formula & space group & method & mass that the first step gives off as O2 [%] \\
\hline
Li$_{4}$Sn$_{3}$O$_{8}$ & #166 & r²SCAN & 6.3 \\